Simulation summary

RPBE ΔSCF on r2SCAN+rVV10 geometries run on adsorbate-free cubic-phase TaN(100) with structural distortion, F atom (bonded to C; F-C 1.42 Å; one of 3 alike) of intact adsorbed hexafluorobutadiene, surface concentration Γ = 0.65 nm⁻² (remark: not checked against measurements; the thin slab distorts; the surface is metastable, as it has a lower form; the slab is probably too thin, so it may be 0.4 eV off; at best metastable, as a reacted form is lower) finished: E_B(F 1s) plus adsorbate-free surface work function, minus E_B of F bonded to C in gaseous C4F6 (F–C 1.31 Å) = -5.10 eV
r2SCAN+rVV10 run on amorphous SiBCN containing 8 atomic percent hydrogen (modeled as Si28B24N54C8H10), reaction B-N + CH3OH → B-OCH3 + H-N of one molecule with one B-N bond, at one 1.47 Å B–N bond chosen for a low-energy product, with the attacked B bonded to 3 N and the leaving N bonded to 3 B at 96° and 118° to the bond, in the product (remark: the glass is a bond-switching model; the molecule splits at another bond first; the attacked bond doesn't fully break) finished: distance between the attacked B and the leaving N = 1.67 Å, B(attacked)–O(molecule) distance = 1.45 Å, distance d(O–H) between the molecule's O and the H being transferred = 2.89 Å, leaving N–transferred H separation = 1.03 Å
DD-PBE0 on HSE06 geometries run on B1 MgO, scandium substituting for magnesium complexed with boron substituting for magnesium, charge +1, spin 1/2, about Cs symmetry, nucleus: B with 3 O at 1.53 to 1.54 Å and 3 Mg at 2.53 Å, part of the defect and with the most spin finished: ¹¹B Fermi contact term A_iso = 651 MHz, ¹¹B anisotropic hyperfine constant b (A∥ = a + 2b) = 38.9 MHz, ¹¹B nuclear quadrupole coupling eQV_zz/h = -1.53 MHz, net spin within the atom's Voronoi cell = 0.672 electrons
r2SCAN+rVV10 run on amorphous MgAl2O4, reaction Mg-O + HF → Mg-F + H-O of one molecule with one Mg-O bond, at one 2.12 Å bond picked for a low product, with the attacked Mg bonded to 5 O, and the leaving O to 1 Al and 3 Mg at angles of 83°, 88° and 128° to the bond, before the molecule comes (remark: a learned potential made the glass) finished: q_Bader(attacked Mg) = 1.70 e, leaving O Bader charge = -1.65 e